With r²SCAN, we obtain for Ti3Mn4Co5Ge4 in No. 160 a bulk modulus B of 169 GPa.

With r2SCAN+rVV10, we obtain for Pd4Cu2AgH3 in No. 107 a bulk modulus B of 168 GPa.